DFT results

| Formula | Theory | Remark | new Nb–Si bond length in the first product [Å] | Nb-Si Mayer BO (bond formed, product 1) | First product's Hirshfeld charge on niobium [e] |
|---|---|---|---|---|---|
| gas-phase silylation NbCp(CO)4 + SiH4 → Nb(SiH3)(CO)4 + CpH | ωB97X-D3(BJ) | an atom bridges the metal and another atom in the product | 2.40 | 1.02 | 0.31 |